r2SCAN+rVV10 predicts that antipolar orthorhombic (Pbca) HfO2 with Li on 6.25% of the cation sites and compensating vacancies on 4.69% of the O sites (stress-free, one quasi-random Hf30Li2O61 cell) has a unit-cell volume per cation site of 32.94 Å³.

r2SCAN+rVV10 predicts that wurtzite Al0.67Sc0.33N with Si on 2.08% of the cation sites and C on 2.08% of the anion sites (stress-free, one quasi-random Al31Sc16SiCN47 cell, lowest unconstrained path found for polarization reversal in 48 formula units) has a volume per cation at the transition state of 23.26 Å³, an axial ratio c/a at the transition state of 1.521 and a theoretical electronic band gap (at the transition state) of 3.02 eV.

r2SCAN+rVV10 predicts that polar orthorhombic (Pca21) Hf0.5Zr0.5O2 with La on 9.38% of the cation sites and V on 9.38% of the cation sites (stress-free, one quasi-random Hf13Zr13La3V3O64 cell) (remark: the polar phase is strongly distorted) has a unit-cell volume per cation site of 34.91 Å³ and a d_polar, anion average, referenced to fluorite sites of 0.171 Å.

r2SCAN+rVV10 gives Y/V co-substituted Pca2₁ HfO₂ (Y on 6.25% of cation sites, V on 6.25% of cation sites) (cell relaxed to zero stress, single Hf₂₈Y₂V₂O₆₄ SQS, all units switched together via the tetragonal structure) (remark: the tetragonal structure is distorted) a volume per cation at the transition state of 33.62 Å³ and a theoretical electronic band gap (at the transition state) of 2.38 eV.

r2SCAN+rVV10 predicts that the polar Pca2₁ phase of Hf₀.₅Zr₀.₅O₂ with 12.5 cat.% Ti ((001) film, biaxial strain ε = -2%, one Hf₁₄Zr₁₄Ti₄O₆₄ quasirandom cell, lowest-lying unconstrained +P to −P path found, 32 f.u.) has a volume per cation at the transition state of 32.12 Å³ and a theoretical electronic band gap (at the transition state) of 3.39 eV.

r2SCAN+rVV10 predicts that polar orthorhombic (Pca21) ZrO2 with Y on 6.25% of the cation sites and Nb on 6.25% of the cation sites ((001) film at +2% biaxial strain, one quasi-random Zr28Y2Nb2O64 cell, uniform polarization reversal with the polar and spacer layers swapping roles) has a volume per cation at the transition state of 35.29 Å³ and a theoretical electronic band gap (at the transition state) of 3.69 eV.

r2SCAN+rVV10 predicts that zinc-blende AlN doped with 12.5% Mg on the cation sublattice and compensated by 4.17% vacancies on the N sublattice (relaxed lattice parameters and positions (zero stress), one Al₄₂Mg₆N₄₆ SQS, no configurational averaging) has a unit-cell volume per cation site of 21.61 Å³.

r2SCAN+rVV10 gives Pbcn-phase HfO₂ with Sc and W substituting 12.5% and 6.25% of the cations, respectively (relaxed lattice parameters and positions (zero stress), one Hf₂₆Sc₄W₂O₆₄ SQS, no configurational averaging) a unit-cell volume per cation site of 36.19 Å³.

r2SCAN+rVV10 gives polar orthorhombic (Pca21) Hf₀.₅Zr₀.₅O₂ with Sc on 12.5% of the cation sites and compensating vacancies on 3.12% of the O sites ((001) layer under equibiaxial strain of +2%, one Hf₁₄Zr₁₄Sc₄O₆₂ special quasi-random cell, domain-wall-free switching with interchange of spacer and polar sublayers) a volume per cation at the transition state of 34.50 Å³ and a theoretical electronic band gap (at the transition state) of 3.93 eV.

r2SCAN+rVV10 gives Ca-Si co-doped h-BN-like Al₀.₆₇Sc₀.₃₃N (2.08% Ca, 2.08% Si of cation sites), constrained to be planar (relaxed lattice parameters and positions (zero stress), one Al₃₀Sc₁₆SiCaN₄₈ SQS, no configurational averaging) a unit-cell volume per cation site of 21.99 Å³ and a c/a axial ratio of 1.243.

r2SCAN+rVV10 gives As-doped wurtzite AlN (2.08% anion substitution) (unstressed, Al₄₈N₄₇As simulation cell, collective (uniform) polarization switching through a layered hexagonal intermediate structure) a volume per cation at the transition state of 19.82 Å³, an axial ratio c/a at the transition state of 1.267 and a theoretical electronic band gap (at the transition state) of 3.53 eV.

r2SCAN+rVV10 gives wurtzite ZnO with Be on 25% of the cation sites ((0001) film at +3% biaxial strain, one quasi-random Zn36Be12O48 cell, lowest unconstrained path found for polarization reversal in 48 formula units) a volume per cation at the transition state of 21.47 Å³, an axial ratio c/a at the transition state of 1.540 and a theoretical electronic band gap (at the transition state) of 1.99 eV.

r2SCAN+rVV10 predicts that polar orthorhombic (Pca21) ZrO₂ with Ca on 6.25% of the cation sites and compensating vacancies on 3.12% of the O sites ((001)-oriented film at 0% biaxial strain, single Zr₃₀Ca₂O₆₂ special quasirandom structure) (remark: the polar phase is strongly distorted) has a unit-cell volume per cation site of 34.12 Å³, a d_polar, anion average, referenced to fluorite sites of 0.180 Å and a mean of the two in-plane normal stresses (positive in tension) of 0.0 GPa.

r2SCAN+rVV10 gives Hf₀.₅Zr₀.₅O₂ in the tetragonal P42/nmc phase with 9.38% gallium and 9.38% phosphorus substitution on the cation sublattice (relaxed lattice parameters and positions (zero stress), one Hf₁₃Zr₁₃Ga₃P₃O₆₄ SQS, no configurational averaging) (remark: the tetragonal cell is distorted, and is tetragonal only on average) a unit-cell volume per cation site of 32.96 Å³.

r2SCAN+rVV10 gives polar orthorhombic (Pca21) Hf0.75Zr0.25O2 with Si on 6.25% of the cation sites (stress-free, one quasi-random Hf23Zr7Si2O64 cell, lowest unconstrained path found for polarization reversal in 32 formula units) a volume per cation at the transition state of 33.25 Å³ and a theoretical electronic band gap (at the transition state) of 4.80 eV.

r2SCAN+rVV10 gives non-polar orthorhombic (Pbcn) Hf0.5Zr0.5O2 with Ba on 6.25% of the cation sites and Ta on 12.5% of the cation sites (stress-free, one quasi-random Hf13Zr13Ta4Ba2O64 cell) a unit-cell volume per cation site of 36.78 Å³.

r2SCAN+rVV10 predicts that wurtzite AlN with Be on 8.33% of the cation sites and Hf on 8.33% of the cation sites (stress-free, one quasi-random Al40Be4Hf4N48 cell, uniform polarization reversal through the layered hexagonal structure) has a volume per cation at the transition state of 19.94 Å³, an axial ratio c/a at the transition state of 1.284 and a theoretical electronic band gap (at the transition state) of 2.65 eV.

r2SCAN+rVV10 predicts that wurtzite AlN with Hf on 2.08% of the cation sites and C on 2.08% of the anion sites (zero stress, single Al₄₇HfCN₄₇ SQS, homogeneous polarization switching via the nonpolar h-BN-like phase) has a volume per cation at the transition state of 19.83 Å³, an axial ratio c/a at the transition state of 1.304 and a theoretical electronic band gap (at the transition state) of 3.77 eV.

r2SCAN+rVV10 predicts that Y/V co-substituted Pca2₁ ZrO₂ (Y on 9.38% of cation sites, V on 9.38% of cation sites) (cell relaxed to zero stress, single Zr₂₆Y₃V₃O₆₄ SQS, all units switched together via the tetragonal structure) (remark: the polar phase is strongly distorted) has a volume per cation at the transition state of 34.25 Å³ and a theoretical electronic band gap (at the transition state) of 2.53 eV.

r2SCAN+rVV10 gives In-doped wurtzite Zn₀.₆₇Mg₀.₃₃O with In on 4.17% of cation sites and charge-compensating vacancies on 2.08% of cation sites (zero stress, single Zn₂₉Mg₁₆In₂O₄₈ SQS, homogeneous polarization switching via the nonpolar h-BN-like phase) a volume per cation at the transition state of 22.84 Å³, an axial ratio c/a at the transition state of 1.343 and a theoretical electronic band gap (at the transition state) of 1.91 eV.

r2SCAN+rVV10 predicts that Ga-Lu co-doped h-BN-like AlN (16.7% Ga, 16.7% Lu of cation sites), constrained to be planar (relaxed lattice parameters and positions (zero stress), one Al₃₂Ga₈Lu₈N₄₈ SQS, no configurational averaging) has a unit-cell volume per cation site of 21.77 Å³ and a c/a axial ratio of 1.287.

r2SCAN+rVV10 predicts that polar orthorhombic (Pca21) ZrO2 with Ba on 6.25% of the cation sites and Ta on 12.5% of the cation sites (stress-free, one quasi-random Zr26Ta4Ba2O64 cell) has a unit-cell volume per cation site of 34.49 Å³ and a d_polar, anion average, referenced to fluorite sites of 0.300 Å.

r2SCAN+rVV10 gives polar orthorhombic (Pca21) HfO2 with Y on 6.25% of the cation sites and H on 3.12% of the anion sites (stress-free, one quasi-random Hf30Y2O62H2 cell) a unit-cell volume per cation site of 33.38 Å³ and a d_polar, anion average, referenced to fluorite sites of 0.279 Å.

r2SCAN+rVV10 predicts that orthorhombic antipolar ZrO₂ (space group No. 61, Pbca) containing lanthanum on 6.25% of its cation sites and charge-balancing oxygen vacancies on 1.56% of its O sites (coherent with the (111) plane of the polar phase at -1% biaxial strain, in its own most stable orientation, one SQS supercell (Zr₃₀La₂O₆₃)) has a unit-cell volume per cation site of 33.93 Å³ and a mean of the two in-plane normal stresses (positive in tension) of -3.7 GPa.